tetragonal UPdSb2 (space group No. 129); PET-OMat-S (machine-learned potential); E_f: -0.44 eV/atom
orthorhombic CaCoOS (space group No. 36); PBEsol; E_f: -1.61 eV/atom
HfTaSnS6 (space group P3m1); r2SCAN+D3(BJ); E_f: -1.21 eV/atom
tetragonal LaRuVSi2 (space group No. 119); AM05 (remark: doubtful: it includes the strain energy of another functional's geometry); E_f: -0.66 eV/atom